First-principles data

r²SCAN predicts that Fe₅Ga(100) surface (space group C2/m, No. 12) (10.4 Å film) has a density of states within about 0.2 eV of the Fermi level of 0.496 states/eV per atom, a spin polarisation near the Fermi level of -33.97 % and a largest spin moment on one atom of 2.995 μB.

HISS+SOC predicts that Ga₃Ni₂Ru(101) surface (space group P4/mmm, No. 123) (8.4 Å film) has a density of states within about 0.2 eV of the Fermi level of 0.271 states/eV per atom.

WC predicts that Cu₂SnTe₃ (space group Imm2, No. 44) has a density of states within about 0.2 eV of the Fermi level of 0.154 states/eV per atom.

LDA (VWN) gives a film with its surfaces parallel to the (001) planes of Au₃Cu₂ (about 13 Å thick ({111} on the underlying tetragonal axes), with Ag for the outermost Au) (remark: doubtful) a density of states within about 0.2 eV of the Fermi level of 0.320 states/eV per atom.

HSEsol predicts that Y2PtAg (space group P4/mmm) (remark: doubtful) has a density of states within about 0.2 eV of the Fermi level of 0.615 states/eV per atom.

DFT-LDA gives Ge₃Si₃Ta₂Ti (space group C2, No. 5) a density of states within about 0.2 eV of the Fermi level of 0.256 states/eV per atom.

DFT-LDA predicts that the (001) surface of NiSeS (space group P213) (8.5 Å film) has a density of states within about 0.2 eV of the Fermi level of 0.635 states/eV per atom.

HSE predicts that GeLaMn₂Si(100) surface (space group I4mm, No. 107) (4.0 Å film) has a density of states within about 0.2 eV of the Fermi level of 0.421 states/eV per atom, a spin polarisation near the Fermi level of -21.47 % and a largest spin moment on one atom of 4.095 μB.

HSE gives the (110) surface of Ta3W4Mo (space group P4/mmm) (4.5 Å film) a density of states within about 0.2 eV of the Fermi level of 1.025 states/eV per atom.

HSE predicts that Al₂Cu₃Pd₄(112̄0) surface (space group P3̄m1, No. 164) (8.4 Å film) (remark: doubtful) has a density of states within about 0.2 eV of the Fermi level of 0.259 states/eV per atom.

r2SCAN+rVV10 gives MoRh₃Zn₂ (space group P4/mmm, No. 123) a density of states within about 0.2 eV of the Fermi level of 0.581 states/eV per atom.

WC predicts that a film with its surfaces parallel to the (100) planes of Au₅Pd₄ (about 8 Å thick ({110} on the underlying cubic axes), with Ag for the outermost Au) has a density of states within about 0.2 eV of the Fermi level of 0.878 states/eV per atom.

rev-vdW-DF2 gives the (001) surface of Ag3TeS3 (space group P21/m) (8.1 Å film) a density of states within about 0.2 eV of the Fermi level of 0.309 states/eV per atom.

GGA-PBEsol predicts that CHf₂NZr₂(100) surface (space group Cmmm, No. 65) (3.8 Å film) has a density of states within about 0.2 eV of the Fermi level of 0.996 states/eV per atom.

HSE gives Ni₃Si₄(001) surface (space group C2/m, No. 12) (17.9 Å film) a density of states within about 0.2 eV of the Fermi level of 0.224 states/eV per atom.

r²SCAN predicts that Cu₈Fe(001) surface (space group I4/mmm, No. 139) (7.1 Å film) (remark: not the ground state) has a density of states within about 0.2 eV of the Fermi level of 0.456 states/eV per atom, a spin polarisation near the Fermi level of -24.04 % and a largest spin moment on one atom of 3.310 μB.